## LaPd3/c-BN(110) Schottky contact
r2SCAN with HSE06 band edges results
remark: this method failed its lab check
n-type Schottky barrier: 2.15 eV
p-type Schottky barrier: 3.64 eV

## rock-salt MgO(100) on a tetragonal WSi2(001) substrate
r2SCAN+rVV10 results
remark: this method missed its lab check
static εzz of the film (z along the normal): 9.83

## hexagonal TaSi2(0001) on a trigonal BaMg2Sb2(0001) substrate
r2SCAN+rVV10 results
remark: this method failed a lab check: work of separation
interfacial work of separation: 1.70 J m-2

## fcc Co(100) on a tetragonal SnO(001) substrate
r2SCAN+rVV10 results
remark: this method failed a lab check: work of separation
interfacial work of separation: 1.38 J m-2